{"compound": "Pd3SbO8", "space_group": "R-3m, #166", "method": "DFT (r2SCAN)", "unscreened Drude plasma energy [eV]": 1.62, "lowest unscreened intraband plasma energy over electric-field directions [eV]": 1.27, "lowest plasmon energy ħω_pl [eV]": 1.12, "width Δ(ħω) of the transparency band above the plasmon [eV]": 0.90, "solar energy absorption of an opaque layer [%]": 74, "fraction of daylight transmitted by a 10-nm-thick film [%]": 59}